Q: What does r²SCAN, harmonic give for BaS2 (C2/c) (element: Ba)?
A: The r2SCAN rms vibrational amplitude of Ba per Cartesian direction at 298 K is 0.118 Å.